DFT results

Tl2Rh2US6 (C2/m) was studied in r²SCAN, where its E_above_hull equals 30 meV atom⁻¹, its energy of cohesion equals 4.38 eV atom⁻¹, its ρ equals 6.80 g/cc and its ΔEf with SOC equals -0.880 eV atom⁻¹.